First-principles data

diamond cubic Si in Fd-3m, Zr_{i}, charge +1, spin 3/2, about Td symmetry, nucleus: Si with 4 Si at 2.35 to 2.36 Å, 6.1 Å from the atom with the most spin, mean of 24 alike by PBEsol on HSE06 geometries (remark: the isotropic part lacks core polarization) → ²⁹Si isotropic hyperfine coupling constant -2.21 MHz, silicon-29 dipolar hyperfine coupling constant (A∥ − A_iso)/2 -0.34 MHz
beta-N4Si3, H_{i}-V_{N}, charge +1, spin 1/2, on the N site with 3 Si at a mean 1.73 Å, about Cs symmetry, nucleus: Si with 1 H at 1.54 Å and 3 N at 1.70 to 1.71 Å, 3.38 Å from the atom with the most spin by hybrid DFT (HSE06) (remark: this charge is never the stable one; the isotropic part lacks core polarization) → ²⁹Si isotropic hyperfine coupling constant -251 MHz, silicon-29 dipolar hyperfine coupling constant (A∥ − A_iso)/2 -23.4 MHz
4H-CSi, N_{i}-C_{i}, 4H polytype, charge 0, spin 1/2, about C1 symmetry, nucleus: Si with 4 C at 1.84 to 1.89 Å, 2.75 Å from the atom with the most spin by DD-PBE0 on HSE06 geometries (remark: this charge is never the stable one; the isotropic part lacks core polarization) → ²⁹Si isotropic hyperfine coupling constant -103 MHz, silicon-29 dipolar hyperfine coupling constant (A∥ − A_iso)/2 -7.14 MHz
alpha-quartz O2Si in P3221, H_{i}-B_{Si}, charge +1, spin 1/2, about C1 symmetry, nucleus: Si with 4 O at 1.60 to 1.65 Å, 3.39 Å from the atom with the most spin by r2SCAN on HSE06 geometries (remark: HSE06, which gave the structure, may spread the hole too far; the isotropic part lacks core polarization) → ²⁹Si isotropic hyperfine coupling constant 11.7 MHz, silicon-29 dipolar hyperfine coupling constant (A∥ − A_iso)/2 -0.44 MHz
HfO4Si in I41/amd, N_{O}, charge +2, spin 1/2, about C1 symmetry, nucleus: Si with 4 O at 1.60 to 1.77 Å, 2.57 Å from the atom with the most spin by PBEsol on HSE06 geometries (remark: a lower, rearranged state exists; the isotropic part lacks core polarization) → ²⁹Si isotropic hyperfine coupling constant -23.6 MHz, silicon-29 dipolar hyperfine coupling constant (A∥ − A_iso)/2 -3.50 MHz